tetragonal TaRuCN in P4/mmm, with the lattice vectors of TaNbCN by r2SCAN meta-GGA => mean nearest-neighbour distance 2.218 angstrom, mean distance between the ruthenium site and the 6 closest atoms 2.220 angstrom
anti-La2O3-type Mg₃Sb₂, uniaxial [0001] strain of +1.6%, laterally clamped by DFT (PBEsol) => mean nearest-neighbour distance 2.885 angstrom, minimum first-shell distance around Sb 2.831 angstrom, distance from antimony to the furthest atom in its first coordination sphere 3.100 angstrom
trigonal Ge₃Si in P3m1, shear strain of +5.4% between the [11̄00] and [0001] directions by DFT (PBEsol) => mean nearest-neighbour distance 2.415 angstrom, minimum first-shell distance around Ge 2.405 angstrom, distance from germanium to the furthest atom in its first coordination sphere 2.471 angstrom
orthorhombic GeSi₂O₆ in C222, uniaxial [010] strain of +3%, laterally clamped by DFT (PBE) => mean nearest-neighbour distance 1.647 angstrom, minimum first-shell distance around Ge 1.756 angstrom, distance from germanium to the furthest atom in its first coordination sphere 1.756 angstrom